DFT results

r2SCAN run on CuSb2 (Pnnm, No. 58) finished: colour CIELAB (L*) = 89, colour CIELAB (a*) = 0.00, colour CIELAB (b*) = 2, colour CIELAB (C*) = 2
r2SCAN run on B14CoY4 (P4/mnc, No. 128) finished: colour CIELAB (L*) = 71, colour CIELAB (a*) = -1, colour CIELAB (b*) = 8, colour CIELAB (C*) = 8